{"compound": "HfZr3Al8", "space_group": "P3m1", "method": "DFT-r2SCAN", "colour CIELAB (L*)": 79, "colour CIELAB (a*)": -1, "colour CIELAB (b*)": 0.00, "colour CIELAB (C*)": 1}